DFT (r2SCAN) predicts that Ir on Y's site in rhombohedral YOF (R-3m) (remark: the spin is unsure) has a unpaired electrons (charge +4) of 2, a unpaired electrons (charge +3) of 1, a unpaired electrons (charge +2) of 0.0, a unpaired electrons (charge +1) of 1, a unpaired electrons (charge 0) of 2 and a unpaired electrons (charge -1) of 1. PBE0-D3(BJ)//ωB97X-D3(BJ) predicts that the gas-phase dissociation Nb(O)Et3 → NbEt3 + O (remark: not checked against measurements) has a bond dissociation energy at 0 K of 7.62 eV. DD-r2SCAN gives V<sub>Ga</sub>–Ca<sub>Ga</sub> in hexagonal gallium mononitride (net spin 1 μB at charge -1 and 2 μB at charge -2, in a metastable form at charge -2) (remark: one charge is never the lowest (negative U); the pair isn't bound at some charges; from an extrapolated curve; such values missed their lab check) a relaxation energy (charge -2, from the geometry of charge -1) of 1.06 eV and a Huang Rhys factor (charge -2, from the geometry of charge -1) of 34. hybrid DFT (HSE06) predicts that Cu on Zn's site next to N on O's site in wurtzite ZnO (P63mc) (charge -1, spin 1/2, about C3v symmetry, nucleus: O with 4 Zn at 1.95 to 2.03 Å, 4.91 Å from the atom with the most spin, mean of 3 alike) has a principal ¹⁷O hyperfine value (smallest in size) of -4.55 MHz, a principal ¹⁷O hyperfine value (middle in size) of -4.59 MHz, a principal ¹⁷O hyperfine value (largest in size) of -7.37 MHz and a core-polarization part of the isotropic ¹⁷O hyperfine coupling of 0.59 MHz. PBEsol (partly with r2SCAN force constants) + T-matrix and Boltzmann transport gives Cu on B's site in zinc-blende BP (F-43m) (charge -2, no free-carrier scattering, 1e20 defects/cm³) (remark: the same calculation in r2SCAN missed its lab check on dopants that give free carriers; from a small supercell, whose images affect the defect strongly) a mean phonon-defect scattering rate from the mass change alone (1.5 THz) of 0.12 ns⁻¹, a mean phonon-defect scattering rate from the mass change alone (2 THz) of 0.43 ns⁻¹, a mean phonon-defect scattering rate from the mass change alone (3 THz) of 3.0 ns⁻¹, a mean phonon-defect scattering rate from the mass change alone (4 THz) of 18 ns⁻¹, a mean phonon-defect scattering rate from the mass change alone (6 THz) of 180 ns⁻¹ and a mean phonon-defect scattering rate from the mass change alone (8 THz) of 74 ns⁻¹. DFT-PBEsol predicts that diffusion of the O self-interstitial along the (100) twin boundary in monoclinic HfO2 (charge -2) (remark: the same calculation in r2SCAN missed its lab check; no finite-size charge correction) has a migration barrier (along [010]) of 0.61 eV, a migration barrier (along [001]) of 0.20 eV and a migration barrier in the easiest direction minus the bulk's of -0.02 eV. LAK on r2SCAN geometries gives an O atom (bonded to 2 In and 1 Ga; 2.82 Å from the defect) at an O vacancy holding one H (charge +1; as H on metal; the missing O was bonded to 4 In; nearest metals In at 2.0 Å, In at 2.2 Å, In at 2.4 Å, In at 2.6 Å and In at 3.3 Å) in indium gallium oxide (amorphous, 3 In per 1 Ga) (remark: such values missed their lab check; a learned potential made the glass) a quadrupole coupling C_Q of ¹⁷O of 3.42 MHz. hybrid DFT (HSE06) gives Mn on Ge's site in rutile GeO2 (P42/mnm) (charge 0, spin 3/2, about D2h symmetry, nucleus: O with 3 Ge at 1.88 to 1.92 Å, 4.32 Å from the atom with the most spin, mean of 2 alike) an isotropic ¹⁷O hyperfine coupling a of 0.32 MHz, an axial ¹⁷O hyperfine coupling b (A∥ = a + 2b) of 0.24 MHz, a quadrupole coupling eQVzz/h of ¹⁷O of 8.10 MHz, a field-gradient asymmetry η of 0.11, a net spin on the atom (in its Voronoi cell) of -0.005 electrons and a net p spin on the atom (in its PAW sphere) of -0.004 electrons. rev-vdW-DF2//r2SCAN+rVV10 predicts that the etch step (*AsF)(*F)2InF → the surface without it + InF3(g) (InF3 leaving; once the site has reacted with 3 F2) on unpassivated InAs(110) surface (1.57 nm² cell) (remark: not checked against measurements) has a reaction energy (to the separated products) of 1.77 eV and a desorption energy of the gaseous product of 1.78 eV. PBEsol ΔSCF on HSE06 geometries predicts that an O atom (bonded to 2 Ga at 1.90 to 1.94 Å, 1 In at 2.17 Å and 1 Zn at 2.28 Å; 2.9 Å from the defect's centre; 1.7 Å into the amorphous InGaZnO4 from the interface) at an O vacancy with added N (charge -1; 2.2 Å into the amorphous InGaZnO4 from the interface) in a stack of model 2 of the amorphous SiO<sub>2</sub>/amorphous InGaZnO<sub>4</sub> heterostructure (remark: atoms' shifts narrowly missed their lab check; one small model of the interface; includes a wider rearrangement of the stack) has a core-level O 1s binding-energy shift (relative to the same atom without the defect) of -0.61 eV, an initial-state part of the O 1s shift (relative to the same atom without the defect) of -0.54 eV and a final-state (screening) part of the O 1s shift (relative to the same atom without the defect) of -0.07 eV. LAK on r2SCAN geometries gives crystalline GaAlAs<sub>2</sub> (P-4m2) with 6.8×10²⁰ cm⁻³ of Mg impurities at 6.25% Al-site occupancy (ordered alloy, periodic array of neutral dopants, at the undoped r2SCAN lattice, no spin-orbit coupling) (remark: not checked against measurements) a band velocity relative to the undoped band's (corrected for the array's band folding, at the Fermi surface) of 0.96, a spectral weight kept by the unfolded band (at the Fermi surface) of 93 %, a share of the band on Mg (at the Fermi surface) of 0.8 % and a share of the band on the replaced atom before doping (at the Fermi surface) of 0.5 %. HISS gives a Si dangling bond (backed by three O) with added O near the interface of SiO2 on Si0.75Ge0.25(110) strained to Si (4.3 Å into the amorphous SiO2 from interface 2) (remark: one site in one model; one charge is only metastable; a lower structure may be missing; the same calculation in HSE06 missed its lab check) a transition level above valence band of Si0.75Ge0.25 (0/-1) of -0.01 eV. G0W0@ωB97X-D3(BJ)//ωB97X-D3(BJ) gives gaseous Sb(NMe2)3 (name: tris(dimethylamido)antimony) (remark: not checked against measurements) a binding energy of occupied level 8 (counted from the highest, with levels of like energy grouped) of 13.0 eV, a binding energy of occupied level 9 (counted from the highest, with levels of like energy grouped) of 13.6 eV, a binding energy of occupied level 10 (counted from the highest, with levels of like energy grouped) of 14.0 eV, a binding energy of occupied level 11 (counted from the highest, with levels of like energy grouped) of 14.5 eV, a binding energy of occupied level 12 (counted from the highest, with levels of like energy grouped) of 14.8 eV and a binding energy of occupied level 13 (counted from the highest, with levels of like energy grouped) of 15.2 eV. ωB97X-D3(BJ) predicts that CrO<sub>2</sub>Cl<sub>2</sub> + SiH<sub>2</sub>Cl<sub>2</sub> → CrO<sub>2</sub>(SiHCl<sub>2</sub>)Cl + HCl (silylation, gas phase) has a Cr-Cl distance (reacting bond in the first reactant) of 2.11 Å, a Cr-Cl Mayer bond order (reacting bond in the first reactant) of 1.05, a Hirshfeld charge on the Cr in the first reactant of 0.70 e, a H-Si distance (reacting bond in the second reactant) of 1.47 Å and a H-Si Mayer bond order (reacting bond in the second reactant) of 0.94. RPBE//PBE0-D3(BJ) predicts that the gas-phase reaction CF2C(OH)CHC(CF3)OH → CF2C(O)CHC(CF3)OH + H (remark: not checked against measurements) has a reaction enthalpy at 298 K of 254.7 kJ/mol. r2SCAN+rVV10 predicts that the etch step (*NH)2(*O)Si(OH) + HF(g) + H2O(g) → (*NH)(*O)SiF(OH) + *NH2 + H2O(g) (HF breaking the Si-N back bond, with H2O as the proton's relay) on amorphous Si<sub>2</sub>N<sub>2</sub>O surface with 1.7 NH<sub>2</sub>/nm², 3.4 OH/nm² and 3.4 NH/nm² (at the Si that starts bonded to O at 1.62, O at 1.66, N at 1.70 and N at 1.73 Å, whose 1.73 Å bond breaks, 1.18 nm² cell) (remark: this method missed its lab check on barriers; a higher saddle may lie on the way; its edge-sharing tetrahedra may be unusually reactive; one patch of a glass that a learned potential made; one site of one small amorphous model; the surface is metastable, as it has a lower form) has an activation barrier (from the adsorbed state) of 1.27 eV. DFT (r2SCAN) predicts that an extra S atom in amorphous Ti35Si22N43 (in one cell, at the most stable site, with nearby atoms Ti 2.44, Ti 2.48, Ti 2.51, Ti 2.56, N 2.72, Ti 2.77 Å away, without zero-point energy) (remark: not checked against measurements; the glass itself settled at a site, which makes this unsure; a most stable site has a host atom moved to another place, and a lower one may have been missed; a learned potential made the glass) has a solution energy at the most stable site (per atom, from triplet S2 gas) of -2.06 eV. ωB97M-V/SMD//B3LYP-D4 gives the aqueous cleavage of the Sc-O bond of Sc(OH)2(H2O)-OSi(OH)3 (a cluster model of a silicate of Sc) by H2O2 (keeping its O-O bond) (3 further explicit waters, etchant at 1 mol/L, a path on which the metal first binds the new group) (remark: this method missed its lab check; the metal has fewer neighbors than in many solids, so may react far more easily than its film; the metal may hold too few waters; ωB97M-V's barriers on metals are below measured ones; forms with a further bridge, which can be much lower, were left out) a Gibbs energy barrier at 25 °C (largest rise from the reactants or any minimum reached first, even off the path) of 49.5 kJ/mol and a log10 of the Eyring rate per bond in s⁻¹ (25 °C, 1 mol/L of etchant) of 4.1. rev-vdW-DF2 gives the reaction Ni(Me-amd)2(g) + SiH4(g) → Ni(s) + [CH3][N]1[SiH]2[N]([CH3])[C]12[CH3](g) + C2H6(g) + 2 CH2NH(g) (Me-amd: N,N'-dimethylacetamidinate) (remark: this method missed its lab check, putting depositions too far uphill) an electronic reaction energy of 0.46 eV, a reaction free energy with each gas at 1 bar (200 °C) of -1.08 eV, a reaction free energy with each gas at 1 bar (300 °C) of -1.42 eV and a reaction free energy with each gas at 1 bar (400 °C) of -1.74 eV. DFT (r2SCAN) gives an O atom (bonded to 3 Ga at 1.84 to 1.96 Å) in amorphous indium gallium zinc oxide with an atomic ratio of In:Ga:Zn = 1:3:2 (defect-free, quenched sample 8) (remark: such values missed their lab check; a learned potential made the glass) a quadrupole coupling C_Q of ¹⁷O of 4.09 MHz and a field-gradient asymmetry η of 0.64. HISS gives N on O's site with added H near the interface of amorphous HfO2 on amorphous In3GaZn2O8 (6.4 Å into the amorphous In3GaZn2O8 from interface 1) (remark: one site in one model; a metastable level in HSE06; the glass itself may hold the carrier; the passivant doesn't stay bonded at the defect; includes a wider rearrangement of the stack; its depth differs with its charge; the same calculation in HSE06 missed its lab check) a transition level above valence band of amorphous In3GaZn2O8 (+5/+4) of 0.71 eV and a transition level above valence band of amorphous In3GaZn2O8 (+3/+2) of 2.53 eV. HSE06 on r2SCAN geometries gives an In atom (bonded to 6 O at 2.12 to 2.34 Å) (the 2nd highest in coupling of 3 such) in indium zinc oxide (amorphous, 5 In per 1 Zn) (defect-free, quenched sample 4) (remark: such values missed their lab check, which had only other elements; a learned potential made the glass; the sign means little, as η is near 1) a quadrupole coupling C_Q of ¹¹⁵In of -136 MHz. PBEsol on HSE06 geometries predicts that Mg<sub>Al</sub>–B<sub>Al</sub> in 2H-aluminium nitride (charge +1, spin 1, about Cs symmetry, nucleus: Al with 4 N at 1.87 to 1.91 Å, 6.03 Å from the atom with the most spin) has a quadrupole coupling eQVzz/h of ²⁷Al of 4.32 MHz and a net spin on the atom (in its Voronoi cell) of 0.003 electrons. r2SCAN on HSE06 geometries predicts that Cl on O's site next to F on O's site in α-Al2O3 (R-3c) (charge -1, spin 1/2, about C1 symmetry, nucleus: Al with 5 O at 1.83 to 2.14 Å, 2.48 Å from the atom with the most spin) (remark: this charge is never the stable one; the isotropic part lacks core polarization) has an isotropic ²⁷Al hyperfine coupling a of 400 MHz and an axial ²⁷Al hyperfine coupling b (A∥ = a + 2b) of 16.9 MHz.